Calculated properties

Q: What does rev-vdW-DF2 give for tetragonal Sr3STe2 [I4/mmm, tetragonal]?
A: The V/N is 33.8 Å3/atom.

Task: estimate the EAM (force field) result for cubic ZrNiCu4 [F-43m, cubic].
Answer: polycrystalline P-wave velocity 4.890 km s⁻¹, S-wave velocity of the polycrystalline material 2.494 km s⁻¹ and Θ_D (elastic) 356.2 K

Task: estimate the HSE12s result for FrLiHgS2 [I-4m2].
Answer: calculated band gap 2.09 eV

Q: What does DFT (PBEsol) give for Sr2AuN [R3m]?
A: The C33 is 93.45 GPa, the C44 is 27.47 GPa, the isotropic Poisson ratio (VRH) is 0.286, the polycrystalline P-wave velocity is 3.446 km s⁻¹, the S-wave velocity of the polycrystalline material is 1.885 km s⁻¹ and the Θ_D (elastic) is 219.2 K.